{"compound": "YScO2S", "space_group": "P4mm, No. 99", "method": "PET-OMat-S (machine-learned potential)", "remark": "without LO-TO splitting", "highest phonon wavenumber at q = 0 (without LO–TO splitting) [cm-1]": 551}
{"compound": "Ag2CuSbS4", "space_group": "I-42m, No. 121", "method": "PET-OMAD-S (machine-learned potential)", "remark": "without LO-TO splitting", "highest phonon wavenumber at q = 0 (without LO–TO splitting) [cm-1]": 309}
{"compound": "CaInGe", "space_group": "C2/m, No. 12", "method": "SevenNet-0 (machine-learned potential)", "remark": "without LO-TO splitting", "highest phonon wavenumber at q = 0 (without LO–TO splitting) [cm-1]": 133}
{"compound": "Ga4NP3", "space_group": "R3m, No. 160", "method": "PET-OMAD-S (machine-learned potential)", "remark": "without LO-TO splitting", "highest phonon wavenumber at q = 0 (without LO–TO splitting) [cm-1]": 568}